Relaxed structures from a DFT study of interstitial O near the interface of amorphous Al2O3 on amorphous InGa3Zn2O8

They can include metastable forms and reference structures, such as a clean host or a free molecule. Learned potentials proposed many of the starting structures, and made any amorphous part.

A periodic cell (Al104Ga60In20O317Zn40, charge -1, net moment 1 μB), relaxed in HSE06:
541
Lattice="11 11 0 -11 11 0 0 0 25.3497" pbc="T T T"
Ga -2.63 3.931 0.207
O -3.149 9.371 0.225
O 7.857 9.362 0.212
Ga -2.63 14.927 0.211
O 0.272 9.894 0.262
O 0.28 20.893 0.265
In 2.524 3.885 0.428
In 2.531 14.897 0.384
O -5.4 7.179 0.666
O 5.587 7.193 0.676
Zn -3.504 11.318 0.732
Zn 7.519 11.306 0.683
Zn -7.412 11.691 0.703
Zn 3.588 11.684 0.667
Ga -1.429 9.088 0.92
Ga -5.464 16.237 0.944
Ga 5.544 16.238 0.947
Ga -1.425 20.087 0.913
Ga 3.445 7.334 0.98
Ga 3.46 18.325 0.971
O -2.055 5.485 1.128
O 3.679 5.461 1.129
O -2.072 16.492 1.133
O 3.687 16.456 1.103
In -0.026 6.192 1.233
O 1.512 7.715 1.169
O -5.217 14.176 1.23
O 5.783 14.186 1.185
In -0.037 17.188 1.237
O 1.515 18.704 1.17
O -2.017 2.852 1.583
Zn -0.069 2.877 1.645
O -1.976 13.858 1.564
Zn -0.039 13.868 1.629
O 0.333 0.99 1.715
O 3.28 10.122 1.737
O 0.349 11.98 1.711
O -8.016 13.308 1.719
O 2.959 13.308 1.664
O -7.714 10.112 1.755
Zn -9.555 9.674 1.871
Zn 1.435 9.692 1.874
O -2.031 10.539 2.144
O 8.968 10.544 2.13
O -4.74 11.364 2.247
O 6.27 11.358 2.179
O 0.734 4.478 2.33
O -1.134 7.799 2.316
O 0.722 15.481 2.33
O -1.148 18.805 2.314
Ga 6.038 13.103 2.606
Zn -2.712 6.403 2.744
O -7.052 7.795 2.739
Ga -4.976 13.117 2.698
Zn -2.732 17.413 2.749
O -5.007 5.519 2.777
O 3.928 7.823 2.754
O -5.013 16.54 2.761
O -3.755 7.992 3.091
O 7.232 8.015 3.097
Ga -0.708 11.386 3.112
Ga 10.28 11.393 3.109
Zn -2.271 14.696 3.235
Zn -2.309 3.655 3.268
Ga 5.603 7.296 3.338
Ga -5.384 7.289 3.372
Ga -7.133 9.868 3.463
Ga 3.842 9.883 3.451
In -3.719 9.997 3.488
In 7.274 10.022 3.464
Ga -8.12 13.029 3.518
Ga 2.818 13.03 3.451
O 0.371 9.839 3.579
O 0.357 20.84 3.566
O 4.647 13.545 3.846
Zn -6.266 15.575 3.844
O 0.936 6.739 3.868
O 7.284 13.433 3.925
O -3.64 13.484 3.891
Zn 4.772 15.597 3.912
O 0.901 17.734 3.873
Ga -0.302 8.085 3.953
O -6.328 13.559 3.967
Ga -0.325 19.087 3.951
Ga 1.243 4.824 4.065
O 2.858 11.364 4.126
Ga 1.225 15.819 4.065
O -8.096 11.347 4.159
Zn 2.776 18.106 4.232
O -1.001 1.826 4.275
O -2.307 5.232 4.279
Zn 2.789 7.145 4.298
O -0.982 12.799 4.283
O -2.28 16.259 4.281
O -5.578 9.648 4.4
O 5.41 9.778 4.388
O 1.745 2.953 4.587
O 3.071 5.221 4.633
O 1.729 13.946 4.568
O 3.064 16.197 4.584
O -8.053 8.867 4.978
O 2.954 8.925 5.016
O -2.407 10.661 4.976
O 8.609 10.666 4.955
Zn -9.417 10.281 5.051
Zn 1.589 10.344 5.106
O -5.862 7.128 5.181
O 5.139 7.243 5.16
Ga -2.722 12.515 5.178
Ga 8.301 12.514 5.213
O -5.117 15.381 5.467
O -0.954 8.033 5.638
Ga 5.467 13.448 5.551
O 5.908 15.247 5.609
O -0.94 19.103 5.654
O 0.496 4.71 5.802
Ga -5.532 13.61 5.829
O 0.484 15.712 5.802
Zn -0.244 2.859 5.861
Zn -0.318 13.898 5.854
Ga -6.437 8.751 5.979
Ga 4.611 8.868 5.967
O -4.426 12.13 6.025
O 6.63 12.151 6.102
In -3.174 4.955 6.177
In -3.183 15.922 6.167
Zn 4.898 5.882 6.44
O -2.24 2.855 6.489
In 2.419 3.948 6.522
O -2.253 13.842 6.466
In 2.39 14.855 6.492
Zn 4.794 16.793 6.503
Zn -0.247 6.35 6.596
Zn -0.226 17.385 6.602
In -1.86 9.585 6.729
In 9.043 9.56 6.72
O 0.618 10.28 6.715
O 4.032 13.455 6.72
O -10.039 10.528 6.788
O -7.14 13.298 6.788
O -6.503 10.36 6.986
O 4.531 10.455 6.997
O 7.058 9.168 7.243
O -3.884 9.149 7.251
Ga -4.718 10.772 7.253
Zn -8.715 11.884 7.301
O 1.04 2.483 7.418
Ga 6.302 10.832 7.392
O 0.937 13.463 7.438
O -1.8 16.694 7.431
O -1.822 5.729 7.452
O 1.358 7.046 7.503
O 1.265 18.232 7.48
O 3.669 5.087 7.707
O -4.67 5.881 7.705
O 3.44 16.14 7.676
O -4.598 16.97 7.709
O -6.721 7.978 7.772
O 4.259 8.049 7.772
Ga 0.892 8.743 7.802
Zn 1.503 11.607 7.776
O -4.827 14.24 7.794
Ga 0.951 19.971 7.806
O -2.048 11.284 8.078
O 8.845 11.269 8.053
Ga 4.437 12.934 8.422
In -3.042 13.187 8.44
O -0.855 8.828 8.475
Ga -6.297 13.008 8.521
In 8.089 13.214 8.488
O -0.828 20.036 8.507
Zn 2.817 17.762 8.628
Zn 2.95 6.695 8.697
Ga -7.048 9.75 8.744
Ga 3.884 9.778 8.671
O 6.127 12.197 8.689
In -4.785 7.757 8.79
In 6.194 7.789 8.817
O -4.801 11.883 8.762
O 2.071 9.51 8.941
O -7.631 11.729 8.947
O 3.152 11.754 8.894
Ga -5.513 15.754 8.922
O -8.825 9.385 9.062
Ga 5.629 15.786 9.111
Ga 0.447 2.646 9.185
Zn -2.083 5.105 9.241
Ga 0.344 13.744 9.203
Zn -2.075 16.208 9.239
O -3.748 3.95 9.27
O -1.399 14.203 9.446
O -1.267 3.192 9.482
O 5.502 9.706 9.629
O 4.502 14.321 9.623
Ga 9.653 10.926 9.745
O 0.278 11.893 9.732
O -3.768 15.254 9.745
O 0.256 0.888 9.846
O 1.647 3.917 9.833
O -5.527 9.502 9.785
Ga -1.39 10.967 9.799
O -6.457 14.299 9.806
O 1.606 14.938 9.833
O 4.851 6.291 9.915
Ga -1.461 7.899 9.93
Ga -1.413 18.972 9.92
O -6.038 6.249 9.995
O -3.159 7.246 9.971
O -3.125 18.348 9.959
Zn -9.033 11.055 10.248
O -0.798 6.249 10.306
O -0.745 17.314 10.254
Zn 1.949 11.068 10.377
O 8.244 11.998 10.535
Zn -4.709 11.101 10.619
Zn 6.323 11.261 10.557
O -2.769 12.011 10.582
O 2.244 6.912 10.7
O 2.311 17.903 10.714
Ga 3.092 14.348 10.81
Ga 3.088 3.331 10.872
O -1.204 9.48 10.99
O -1.19 20.493 11.021
In 0.825 5.39 11.168
In 0.844 16.438 11.178
O 2.99 9.826 11.371
O -8.033 9.875 11.411
In -1.842 2.592 11.628
O -8.541 12.76 11.582
O 2.466 12.773 11.554
In -1.88 13.613 11.636
Zn -3.238 6.299 11.748
Ga 4.34 6.399 11.705
Zn -3.235 17.345 11.715
Ga 4.337 17.415 11.729
O -0.053 14.582 11.95
Ga 2.225 19.349 11.945
O -0.012 3.543 11.988
Ga 2.209 8.316 11.951
O 3.525 15.667 12.037
O 3.492 4.699 12.071
O -5.648 12.003 12.08
O 5.343 12.042 12.059
O -2.756 4.467 12.16
O -2.764 15.51 12.158
O -4.985 6.921 12.416
O 6.012 6.963 12.35
Zn -7.344 11.233 12.554
Zn 3.708 11.172 12.552
Ga 1.071 1.552 12.829
Ga -1.165 9.086 12.842
O -0.686 12.135 12.84
Ga 1.103 12.555 12.841
O -0.715 1.124 12.862
Ga -1.159 20.092 12.859
O 3.488 7.488 13.027
O -2.528 7.843 12.953
O 0.623 8.323 13
O 3.479 18.492 13.041
O -2.534 18.85 12.966
O 0.624 19.312 12.991
O 0.638 5.64 13.284
O 0.657 16.641 13.284
Ga -4.801 12.873 13.409
Ga 6.197 12.88 13.414
Ga -4.29 8.242 13.532
Ga 6.701 8.251 13.522
O 1.997 11.087 13.545
O -9.045 11.095 13.572
O -2.958 13.14 13.609
O 8.033 13.129 13.621
Al 0.063 4.052 13.696
O -4.997 14.685 13.663
O 6.002 14.689 13.675
Al 0.048 15.059 13.668
Al -3.154 4.086 13.837
Zn 4.137 4.18 13.776
O -4.418 10.035 13.793
O 6.546 10.044 13.786
Al -3.171 15.104 13.834
Zn 4.137 15.181 13.767
O 1.289 2.858 14.09
O 1.288 13.88 14.07
Al 0.718 7.047 14.276
Al 0.729 18.053 14.275
O -1.273 10.035 14.416
O 9.724 10.027 14.438
O -1.437 4.034 14.614
Ga -1.541 11.962 14.577
Ga 9.455 11.959 14.592
O -1.444 15.054 14.599
O -3.48 5.605 14.8
O -3.492 16.613 14.799
Al -7.248 7.511 14.866
Al 3.749 7.504 14.855
O 4.225 16.717 15.045
O 4.226 5.717 15.05
O -5.203 7.62 15.111
O 5.796 7.619 15.099
O -7.61 9.315 15.125
O 3.392 9.31 15.111
O -5.46 12.374 15.122
O 5.525 12.372 15.116
Al -8.966 10.491 15.188
Al 2.039 10.488 15.178
O 2.098 6.784 15.284
O -0.656 7.289 15.316
Al -4.504 10.85 15.319
Al 6.488 10.854 15.319
O 2.1 17.789 15.293
O -0.651 18.286 15.311
O 3.324 3.439 15.507
O 3.318 14.442 15.5
Al -5.096 5.798 15.631
Al -5.102 16.801 15.642
Al -2.212 6.5 15.745
Al -2.208 17.5 15.732
Al 1.473 13.532 15.847
O -0.436 1.908 15.911
Al 1.474 2.519 15.857
Al 2.578 5.127 15.899
Al -1.019 9.005 15.915
O -2.908 11.388 15.902
O 8.081 11.387 15.907
O -0.435 12.92 15.884
Al 2.579 16.132 15.898
Al -1.013 19.998 15.929
O 0.698 9.671 16.047
O 0.889 4.283 16.14
O -2.69 8.23 16.102
O -8.67 11.977 16.074
O 2.32 11.984 16.051
O 0.885 15.288 16.138
O -2.687 19.222 16.108
O 0.701 20.665 16.063
Al -6.177 13.705 16.175
Al 4.82 13.711 16.168
Al -1.114 3.577 16.406
Al -1.114 14.585 16.396
O -5.222 9.815 16.526
O 5.777 9.81 16.523
O -5.133 15.13 16.483
O 5.865 15.132 16.484
Al -4.364 8.226 16.741
Al 6.639 8.225 16.741
Al 4.111 9.371 16.748
Al -6.888 9.377 16.757
O -1.946 5.189 16.938
O -2.83 13.879 16.95
O -1.951 16.192 16.931
O -2.832 2.879 16.958
O -6.896 7.661 17.013
O 4.102 7.658 17.009
O -4.241 6.382 17.175
O -4.253 17.383 17.18
Al -3.611 4.424 17.362
Al -3.611 15.422 17.361
Al -2.94 12.22 17.474
Al 8.059 12.218 17.478
O 2.716 5.318 17.638
O 2.942 10.215 17.632
O 2.714 16.319 17.637
O -8.053 10.21 17.656
O -6.599 12.954 17.674
O 4.397 12.953 17.663
O 1.631 2.539 17.827
Al 1.192 9.629 17.784
O 1.629 13.54 17.816
Al 1.197 20.628 17.796
Al -8.23 12.039 17.937
Al 2.766 12.04 17.924
O -0.714 9.121 18.129
O -0.717 20.117 18.136
O -0.608 3.471 18.23
Al 1.257 4.355 18.237
Al 2.952 6.989 18.161
O 1.492 7.967 18.239
O -0.611 14.471 18.222
Al 1.253 15.357 18.231
Al 2.952 17.991 18.161
O 1.49 18.963 18.246
O -4.364 11.624 18.334
O 6.632 11.619 18.33
O -4.071 8.542 18.469
O 6.928 8.54 18.47
O -1.542 11.824 18.482
O 9.456 11.825 18.49
Al 0.019 1.816 18.567
O 0.206 5.75 18.576
O -10.027 11.208 18.616
O 0.977 11.211 18.605
Al 0.019 12.817 18.562
O 0.2 16.748 18.576
Al -3.658 6.84 18.934
Al -3.662 17.838 18.935
Al -1.439 5.07 18.959
Al -0.158 7.446 18.959
Al -1.443 16.067 18.962
Al -0.163 18.444 18.963
O -3.402 4.79 19.083
O -1.916 6.874 19.092
O -3.405 15.785 19.082
O -1.921 17.869 19.097
Al -5.764 12.555 19.218
Al 5.235 12.554 19.207
Al -1.441 10.261 19.347
Al -4.526 10.068 19.395
Al 6.474 10.066 19.396
Al 9.564 10.262 19.352
O -6.187 9.366 19.643
O 4.811 9.364 19.638
O -7.497 11.936 19.678
O 3.503 11.934 19.664
O 3.56 6.818 19.788
O 3.56 17.821 19.787
O 1.955 4.269 20.04
O 1.95 15.269 20.034
O -4.946 6.446 20.091
O 6.052 6.443 20.096
O -4.944 13.914 20.14
O 6.061 13.913 20.124
O -2.937 10.087 20.222
O 8.065 10.086 20.22
O 0.559 1.896 20.284
O 0.557 12.896 20.275
Al -9.928 11.154 20.499
Al 1.071 11.152 20.488
Al -4.77 15.702 20.525
Al 6.236 15.704 20.517
Al -6 7.841 20.634
Al 4.999 7.841 20.632
O -8.812 9.747 20.596
O 2.189 9.746 20.59
O -5.179 11.467 20.627
O 5.822 11.468 20.621
O -1.126 4.712 20.682
O 0.281 7.498 20.677
Al -7.134 10.465 20.683
Al 3.864 10.467 20.671
O -1.131 15.706 20.684
O 0.278 18.495 20.681
Al 3.025 5.492 20.798
O -0.474 10.329 20.784
Al 3.024 16.492 20.79
O -0.474 21.333 20.794
Al 1.405 3.062 21.224
Al 1.401 14.061 21.216
O 4.448 4.593 21.385
O 4.45 15.591 21.363
Al 0.144 5.828 21.531
Al 1.821 8.15 21.529
Al -4.341 12.823 21.49
Al 6.67 12.825 21.471
Al 0.143 16.824 21.533
Al 1.821 19.148 21.529
O -4.654 8.606 21.588
O 6.346 8.61 21.583
O 1.903 6.259 21.919
O -7.315 8.234 21.878
O 3.685 8.227 21.88
Al -3.298 9.583 21.885
Al 7.707 9.581 21.883
O 1.905 17.257 21.916
O -3.728 4.881 22.027
O -2.667 13.349 21.983
O 8.342 13.352 21.97
O -3.733 15.878 22.034
Al -2.041 4.224 22.142
Al -2.048 15.216 22.143
O 2.767 13.45 22.232
O -9.897 11.385 22.297
O 1.098 11.388 22.284
O -8.235 13.456 22.251
O 0.52 4.005 22.388
O 0.522 15.004 22.385
O -6.993 10.949 22.484
O 4.006 10.946 22.47
Al -0.286 10.173 22.594
Al 4.218 14.383 22.635
Al -0.283 21.17 22.602
O -1.817 9.06 22.718
Al -6.785 14.388 22.664
O -1.816 20.056 22.722
O -1.123 6.037 22.768
O 7.203 11.104 22.844
O 5.709 13.451 22.831
O -1.122 17.035 22.77
O -3.804 11.104 22.852
O -5.299 13.446 22.855
O 0.899 8.819 23.033
Al -8.428 11.833 23.048
Al 2.569 11.83 23.032
O 0.9 19.814 23.036
Al -4.351 5.776 23.431
O -5.917 6.404 23.38
O 5.082 6.404 23.401
Al -4.354 16.768 23.44
Al -1.67 7.476 23.54
Al -6.705 7.923 23.472
Al 4.29 7.922 23.476
Al -5.535 10.822 23.523
Al 5.467 10.819 23.502
Al -2.48 12.361 23.47
Al 8.53 12.366 23.455
Al -1.672 18.472 23.543
O -1.667 3.77 23.931
O -0.975 11.479 23.868
O 10.027 11.478 23.874
O -1.674 14.772 23.931
O -3.343 7.118 24.021
O -3.346 18.11 24.027
Al 0.099 3.978 24.058
O -5.536 9.155 24.128
O 5.464 9.157 24.121
Al 0.091 14.976 24.053
O -6.898 14.475 24.428
O 4.107 14.479 24.395
O 2.963 8.026 24.63
O 2.967 19.023 24.629
O -8.834 11.566 24.706
O 2.16 11.551 24.685
O -4.305 4.59 24.816
Al 1.127 8.388 24.774
Al -5.24 13.59 24.792
Al 5.765 13.596 24.752
O -4.316 15.581 24.829
Al 1.131 19.379 24.775
O -5.82 11.855 24.923
O 5.177 11.865 24.892
O -3.422 12.91 24.874
O 7.582 12.915 24.854
O 0.975 5.153 25.015
O -0.664 7.707 24.985
Al -4.348 8.199 25.044
Al 6.645 8.197 25.04
O 0.581 13.593 25.037
O 0.963 16.153 25.011
O -0.663 18.705 24.987
O 0.575 2.599 25.057
Al 0.447 0.753 25.21
Al 0.446 11.749 25.199
